In$_{5}$S$_{5}$Br (space group Pmn2$_{1}$, orthorhombic) / r2SCAN / specific heat capacity at constant volume c$_{V}$ (T = 298 K) 0.316 kJ/(kg K)
CdAlSbSe (space group R3m, rhombohedral) / r2SCAN+rVV10 / specific heat capacity at constant volume c$_{V}$ (T = 298 K) 0.274 kJ/(kg K)
KBaPS$_{4}$ (space group Pnma, orthorhombic) / r2SCAN+rVV10 / specific heat capacity at constant volume c$_{V}$ (T = 298 K) 0.461 kJ/(kg K)
olivine-type NaHoGeO$_{4}$ / r2SCAN / specific heat capacity at constant volume c$_{V}$ (T = 298 K) 0.417 kJ/(kg K)
olivine-type lithium tetrabromozincate / r2SCAN / specific heat capacity at constant volume c$_{V}$ (T = 298 K) 0.419 kJ/(kg K)
calcium manganese nitride Ca$_{2}$MnN$_{3}$ (space group C2/c, monoclinic) / r2SCAN / specific heat capacity at constant volume c$_{V}$ (T = 298 K) 0.654 kJ/(kg K)
β-KCeF$_{4}$ / r2SCAN+U / specific heat capacity at constant volume c$_{V}$ (T = 298 K) 0.530 kJ/(kg K)
silver zinc phosphate (space group P2$_{1}$/c, monoclinic) / r2SCAN / specific heat capacity at constant volume c$_{V}$ (T = 298 K) 0.462 kJ/(kg K)
SmTiO$_{3}$Cl (space group C2/m, monoclinic) / r2SCAN / specific heat capacity at constant volume c$_{V}$ (T = 298 K) 0.426 kJ/(kg K)
Mg2SeS (space group P-4m2) / r2SCAN / specific heat capacity at constant volume c$_{V}$ (T = 298 K) 0.561 kJ/(kg K)
orthorhombic magnesium tin nitride / r2SCAN / specific heat capacity at constant volume c$_{V}$ (T = 298 K) 0.425 kJ/(kg K)
K4Mo2O6S2·3H2O (space group C2/c) / r2SCAN / specific heat capacity at constant volume c$_{V}$ (T = 298 K) 0.707 kJ/(kg K)
BaSrGeO$_{4}$ (space group P2$_{1}$2$_{1}$2$_{1}$, orthorhombic) / r2SCAN / specific heat capacity at constant volume c$_{V}$ (T = 298 K) 0.392 kJ/(kg K)
Sc2SeO6 (space group P321) / r2SCAN / specific heat capacity at constant volume c$_{V}$ (T = 298 K) 0.605 kJ/(kg K)
caesium zirconium chloride (space group Fm$\bar{3}$m, cubic) / r2SCAN+rVV10 / specific heat capacity at constant volume c$_{V}$ (T = 298 K) 0.374 kJ/(kg K)
AlVO4 (space group Cmcm) / r2SCAN / specific heat capacity at constant volume c$_{V}$ (T = 298 K) 0.712 kJ/(kg K)
strontium gallium rhodium oxide Sr$_{3}$GaRhO$_{6}$ (space group R$\bar{3}$c, rhombohedral) / r2SCAN / specific heat capacity at constant volume c$_{V}$ (T = 298 K) 0.424 kJ/(kg K)
La$_{4}$O$_{4}$Se$_{3}$ (space group Amm2, orthorhombic) / r2SCAN / specific heat capacity at constant volume c$_{V}$ (T = 298 K) 0.287 kJ/(kg K)
gold aluminum sulfide AuAlS$_{2}$ (space group R$\bar{3}$m, rhombohedral) / r2SCAN / specific heat capacity at constant volume c$_{V}$ (T = 298 K) 0.302 kJ/(kg K)
Y2ZrS5 (space group Pnma) / r2SCAN / specific heat capacity at constant volume c$_{V}$ (T = 298 K) 0.423 kJ/(kg K)
TeS (space group P2$_{1}$2$_{1}$2$_{1}$, orthorhombic) / r2SCAN+rVV10 / specific heat capacity at constant volume c$_{V}$ (T = 298 K) 0.293 kJ/(kg K)
RhSbSe4 (space group C2/m) / r2SCAN+rVV10 / specific heat capacity at constant volume c$_{V}$ (T = 298 K) 0.262 kJ/(kg K)
yttrium scandium sulfide Y$_{3}$ScS$_{6}$ (space group R$\bar{3}$, rhombohedral) / r2SCAN / specific heat capacity at constant volume c$_{V}$ (T = 298 K) 0.452 kJ/(kg K)
monocalcium dialuminate (space group C2/c, monoclinic) / r2SCAN / specific heat capacity at constant volume c$_{V}$ (T = 298 K) 0.768 kJ/(kg K)